Calculated properties

Within SevenNet-l3i5+D3(BJ) (machine-learned potential), the lithium tantalum oxide LiTaO3 (space group Pnma, orthorhombic) is found to have a total energy with respect to the Cmcm structure of -102.8 meV/atom.
the strontium zirconium oxide SrZrO3 (space group Imma, orthorhombic) was studied in rigid-ion Morse (force field), where its total energy with respect to the Cmcm structure equals 1.35 meV/atom.